With r2SCAN+U+rVV10 shifted to the HSE06 gap, we obtain for SnCrRbCl6 (P312, #149) a RI (long-wavelength limit) of 1.84, a high-frequency dielectric constant ε_∞ of 3.38, a n(589 nm) of 1.90, a zero-frequency electronic birefringence Δn(0) of 0.078, an optical birefringence at 589 nm of 0.095 and an Abbe's number of 17.
With r2SCAN meta-GGA, we obtain for Al3Li4Ge3O12I (P-43n, #218) a mean Bader charge on lithium atoms of 0.91 e, a mean Bader charge on aluminum atoms of 2.57 e, a mean Bader charge on germanium atoms of 2.50 e, a mean Bader charge on oxygen atoms of -1.50 e and a mean Bader charge on iodine atoms of -0.85 e.
Calculations on PtAg2F8 (C2/m, #12) with r2SCAN meta-GGA yield a bulk/shear modulus ratio of 3.41, a longitudinal speed of sound of 3.18 km/s, a transverse acoustic velocity of 1.46 km/s, an average speed of sound of 1.64 km/s, a T_D of 205 K and a κ_min of 0.59 W/(m K).
Calculations on NiCu3Rb2F12 (C2, #5) with r2SCAN+U yield a modulus of the nickel nuclear quadrupole coupling e²Qq/h of 5.69 MHz and a highest ν_NQR(Ni) of 2.94 MHz.
With r2SCAN meta-GGA, we obtain for PdCrV (P4/nmm, #129) a main component V_zz of the EFG tensor at V of 0.53 ×10²¹ V/m², an EFG asymmetry parameter η at the V site of 0.00, a modulus of the vanadium nuclear quadrupole coupling e²Qq/h of 0.671 MHz, a highest ν_NQR(V) of 0.144 MHz, a main component V_zz of the EFG tensor at Cr of -0.09 ×10²¹ V/m² and an EFG asymmetry parameter η at the Cr site of 0.00.
Calculations on KZrF5 (P-1) with r2SCAN meta-GGA yield an effective mass of electrons in the [01−1] direction of 6.0 mₑ.
Calculations on Zn3Ir2Ca3 (Cmcm, #63) with r2SCAN meta-GGA yield an average Bader volume of Ca of 14.7 Å³, an average Bader volume of Ir of 31.1 Å³ and an average Bader volume of Zn of 21.3 Å³.
With r2SCAN+rVV10 shifted to the HSE06 gap, we obtain for C12H6KN4O2S (P21/m, #11) a n_b(589 nm) of 1.63, a refractive index at 589 nm for light polarized at 42° to a of 2.31 and a refractive index n for 589 nm light polarised at 23° to the c axis of 2.42.